tantalum niobium nitride (TaNbN2) [P-6m2], -3.6% biaxial strain in the (0001) plane | GGA-PBEsol | perpendicular strain ε⊥ along the (0001) normal 1.482 %
CuGaSSe [Pmm2] | PET-MAD-S 1.6 (machine-learned potential) | bulk modulus 72 GPa
GeSi3O8 [C2/m], +0.5% biaxial strain in the (100) plane | GGA-PBEsol | volume per atom 8 Å³ per atom
gallium aluminum antimonide (GaAlSb2) [Cm] | GGA-PBE | volume per atom 24 Å³ per atom
Mo2SeTe3 [P-3m1], P-3m1 order with 5% unlike pairs | DFT-LDA | enthalpy of formation -0.3 eV per atom
Zr3Fe3Ge2Si10 [P2] | GGA-PBE | max. atomic spin moment ms 1.220 μB
Li3PAs2Cl2 [Fmm2], at 3 GPa | GGA-PBEsol (remark: doubtful) | density of states within about 0.2 eV of the Fermi energy 0.159 states/eV per atom
Mg4S3Te [Cm], at 4 GPa | HSE06@PBE | calculated band gap 2.9 eV